Calculated properties

| formula | functional | remark | result |
|---|---|---|---|
| WSTe/WS₂ vdW heterojunction | r2SCAN+rVV10 with HSE06 band edges | - | conduction-band offset (WSTe minus WS₂) 0.777 eV |
| MoSSe/MoSeTe vdW heterojunction | r2SCAN+rVV10 with HSE06 band edges | - | conduction-band offset (MoSSe minus MoSeTe) -0.200 eV |
| SnSe/In2Se3-oct vdW heterojunction | r2SCAN+rVV10 with HSE06 band edges | unreliable, as it has next to no gap | conduction-band offset (SnSe minus In₂Se₃-oct) 1.545 eV |
| WTe2 on WSeTe | r2SCAN+rVV10 with HSE06 band edges | - | conduction-band offset (WTe₂ minus WSeTe) -0.388 eV |
| ZrSeS/PtSeS vdW heterojunction | r2SCAN+rVV10 with HSE06 band edges | - | conduction-band offset (ZrSeS minus PtSeS) -0.268 eV |
| TeO₂/MgAl₂Se₄ vdW heterojunction | r2SCAN+rVV10 with HSE06 band edges | - | conduction-band offset (TeO₂ minus MgAl₂Se₄) 0.333 eV |
| Mo₀.₇₅W₀.₂₅Se₂/WTeSe vdW heterojunction | r2SCAN+rVV10 with HSE06 band edges | - | conduction-band offset (Mo₀.₇₅W₀.₂₅Se₂ minus WTeSe) 0.147 eV |
| WSi₂N₄/ZrNCl vdW heterojunction | r2SCAN+rVV10 with HSE06 band edges | - | conduction-band offset (WSi₂N₄ minus ZrNCl) 1.623 eV |
| WSeS/MoSe₂ vdW heterojunction | r2SCAN+rVV10 with HSE06 band edges | - | conduction-band offset (WSeS minus MoSe₂) -0.155 eV |
| PtSeS/MoSe₂ vdW heterojunction | r2SCAN+rVV10 with HSE06 band edges | - | conduction-band offset (PtSeS minus MoSe₂) -0.667 eV |
| ZrSe₂/HfSe₂ vdW heterojunction | r2SCAN+rVV10 with HSE06 band edges | - | conduction-band offset (ZrSe₂ minus HfSe₂) -0.154 eV |
| HfSSe/PdSe₂ vdW heterojunction | r2SCAN+rVV10 with HSE06 band edges | - | conduction-band offset (HfSSe minus PdSe₂) -1.039 eV |
| SnS/In2Se3-tet vdW heterojunction | r2SCAN+rVV10 with HSE06 band edges | - | conduction-band offset (SnS minus In₂Se₃-tet) 1.005 eV |
| PtTeS/MoTe₂ vdW heterojunction | r2SCAN+rVV10 with HSE06 band edges | unreliable, as it has next to no gap | conduction-band offset (PtTeS minus MoTe₂) -1.161 eV |
| ZrS2 on WSeTe | r2SCAN+rVV10 with HSE06 band edges | unreliable, as it has next to no gap | conduction-band offset (ZrS₂ minus WSeTe) -1.318 eV |
| MoSTe/MoS₂ vdW heterojunction | r2SCAN+rVV10 with HSE06 band edges | - | conduction-band offset (MoSTe minus MoS₂) 0.806 eV |
| WS₂/Mo₀.₂₅W₀.₇₅Te₂ vdW heterojunction | r2SCAN+rVV10 with HSE06 band edges | - | conduction-band offset (WS₂ minus Mo₀.₂₅W₀.₇₅Te₂) -0.174 eV |
| Mo₀.₂₅W₀.₇₅Se₂/HfSe₂ vdW heterojunction | r2SCAN+rVV10 with HSE06 band edges | - | conduction-band offset (Mo₀.₂₅W₀.₇₅Se₂ minus HfSe₂) 1.093 eV |
| MoSeS/HfSeS vdW heterojunction | r2SCAN+rVV10 with HSE06 band edges | - | conduction-band offset (MoSeS minus HfSeS) 0.366 eV |
| In2Se3-oct on WSTe | r2SCAN+rVV10 with HSE06 band edges | unreliable, as it has next to no gap | conduction-band offset (In₂Se₃-oct minus WSTe) -1.302 eV |
| WSi₂N₄/Mo₀.₅W₀.₅Se₂ vdW heterojunction | r2SCAN+rVV10 with HSE06 band edges | - | conduction-band offset (WSi₂N₄ minus Mo₀.₅W₀.₅Se₂) 0.686 eV |
| PtSTe on Mo0.5W0.5Se2 | r2SCAN+rVV10 with HSE06 band edges | - | conduction-band offset (PtSTe minus Mo₀.₅W₀.₅Se₂) -0.123 eV |
| PtS₂/WSe₂ vdW heterojunction | r2SCAN+rVV10 with HSE06 band edges | - | conduction-band offset (PtS₂ minus WSe₂) -0.723 eV |
| SbI₃/ZrS₂ vdW heterojunction | r2SCAN+rVV10 with HSE06 band edges | - | conduction-band offset (SbI₃ minus ZrS₂) 0.948 eV |
| SnSe2 on InSe | r2SCAN+rVV10 with HSE06 band edges | - | conduction-band offset (SnSe₂ minus InSe) -0.952 eV |
| HfSSe/Mo₀.₂₅W₀.₇₅Se₂ vdW heterojunction | r2SCAN+rVV10 with HSE06 band edges | - | conduction-band offset (HfSSe minus Mo₀.₂₅W₀.₇₅Se₂) -1.151 eV |
| arsenene/SnS₂ vdW heterojunction | r2SCAN+rVV10 with HSE06 band edges | - | conduction-band offset (arsenene minus SnS₂) 1.366 eV |
| GeS on SnSb2Te4 | r2SCAN+rVV10 with HSE06 band edges | - | conduction-band offset (GeS minus SnSb₂Te₄) 1.297 eV |
| MoTe₂/Sb₂Te₃ vdW heterojunction | r2SCAN+rVV10 with HSE06 band edges | - | conduction-band offset (MoTe₂ minus Sb₂Te₃) 0.726 eV |
| PtO2 on In2Se3-tet | r2SCAN+rVV10 with HSE06 band edges | - | conduction-band offset (PtO₂ minus In₂Se₃-tet) -0.638 eV |
| In2Se3-tet/SnSb₂Te₄ vdW heterojunction | r2SCAN+rVV10 with HSE06 band edges | - | conduction-band offset (In₂Se₃-tet minus SnSb₂Te₄) 0.429 eV |
| SiH on antimonene | r2SCAN+rVV10 with HSE06 band edges | - | conduction-band offset (SiH minus antimonene) 0.741 eV |